Calculated properties

rock-salt lead telluride in Fm$\bar{3}$m ((001) in-plane biaxial strain of +1.5%) was studied in GFN1-xTB (tight binding), where its strain energy per atom equals 12.49 meV/atom and its average in-plane stress (tensile positive) equals 4.220 GPa.

2H-silicon carbide in P6$_{3}$mc ((11$\bar{2}$0) in-plane biaxial strain of +0.8%) was studied in PBE+D4, where its strain energy per atom equals 2.178 meV/atom and its average in-plane stress (tensile positive) equals 4.342 GPa.

hexagonal H$_{2}$CdO$_{2}$ ((0001) in-plane biaxial strain of +1%) was studied in PBEsol+D3, where its strain energy per atom equals 0.917 meV/atom and its average in-plane stress (tensile positive) equals 1.536 GPa.

alpha-aluminum hydride ((0001) in-plane biaxial strain of -0.75%) was studied in PBE, where its strain energy per atom equals 0.270 meV/atom and its average in-plane stress (tensile positive) equals -0.393 GPa.

gallium antimonide ((001) in-plane biaxial strain of -1.2%) was studied in PBE, where its strain energy per atom equals 2.075 meV/atom and its average in-plane stress (tensile positive) equals -0.961 GPa.

Within r2SCAN, oldhamite (calcium sulfide) ((111) in-plane biaxial strain of +0.8%) is found to have a strain energy per atom of 1.007 meV/atom and an average in-plane stress (tensile positive) of 0.934 GPa.

tetragonal ordered ZnSe$_{0.5}$Te$_{0.5}$ in P$\bar{4}$m2 ((001) plane strained biaxially by -3.6%, remaining dimensions unchanged) was studied in PBEsol, where its strain energy per atom equals 30.64 meV/atom and its average in-plane stress (tensile positive) equals -5.369 GPa.

Within PBEsol, ZnSiN2 in R-3m (+2% biaxial strain in the (11-20) plane, other dimensions held) is found to have a strain energy per atom of 11.52 meV/atom and an average in-plane stress (tensile positive) of 11.42 GPa.